Computed values

[PBEsol+SOC] ThCoGa in P-62m: superconducting temperature at other mu star (0.10) = 0.45 K, superconducting temperature at other mu star (0.16) = 0.00 K
[PBEsol+SOC] IrCaGe3 in #107: superconducting temperature at other mu star (0.10) = 1.2 K, superconducting temperature at other mu star (0.16) = 0.31 K
[r²SCAN] Ta4AlC3 in P63/mmc: superconducting temperature at other mu star (0.10) = 4.2 K, superconducting temperature at other mu star (0.16) = 1.6 K
[PBEsol] Zr3As in #86: superconducting temperature at other mu star (0.10) = 1.7 K, superconducting temperature at other mu star (0.16) = 0.44 K
[r²SCAN] Ga3Rh in #63: superconducting temperature at other mu star (0.10) = 2.3 K, superconducting temperature at other mu star (0.16) = 0.87 K
[r²SCAN] Al3Ru4Zr in #123: superconducting temperature at other mu star (0.10) = 0.30 K, superconducting temperature at other mu star (0.16) = 0.00 K
[r²SCAN] V5B6 in #65: superconducting temperature at other mu star (0.10) = 0.00 K, superconducting temperature at other mu star (0.16) = 0.00 K
[PBEsol+SOC] PbAl5Ba5 in #187: superconducting temperature at other mu star (0.10) = 0.41 K, superconducting temperature at other mu star (0.16) = 0.00 K